LiBaAlF6 [P2_1/c] was studied in r²SCAN, where its energy of formation equals -3.9 eV per atom. the P-3m1 CaMg2N2(0001)/Fd-3m Ge(111) interface was studied in r2SCAN+rVV10, where its work of separation equals 1.48 J/m², its shortest distance across equals 1.90 Å and its interface dipole equals -2.62 eV. the I-42d CuAlTe2(110)/Pnma LaLuO3(001) interface was studied in r2SCAN+rVV10 with HSE06 band edges, where its valence offset (film less substrate) equals 2.41 eV and its conduction offset (film less substrate) equals -2.04 eV. half-Heusler YPdBi [F-43m] was studied in r²SCAN, where its shear modulus equals 42 GPa and its Young's modulus equals 109 GPa.